When Li at the Al position (Li_Al) in w-AlN (charge -1, spin 1/2, about C3v symmetry, nucleus: N with 3 Al at 1.82 to 1.85 Å and 1 Li at 1.95 Å, 3.34 Å from the atom with the most spin, mean of 3 alike) is calculated with HSE06 (remark: the sign means little, as η is near 1), the ¹⁴N NQCC is -0.59 MHz and the EFG asymmetry (Vxx − Vyy)/Vzz is 0.92.
When the P-Mg pair (P_N–Mg_Ga) in alpha-GaN (charge 0, spin 1/2, about C3v symmetry, nucleus: N with 3 Ga at 1.91 to 1.93 Å and 1 Mg at 1.99 Å, 3.28 Å from the atom with the most spin, mean of 3 alike) is calculated with r²SCAN on HSE06 geometries, the ¹⁴N NQCC is -1.87 MHz and the Voronoi spin population of the atom is 0.068 electrons.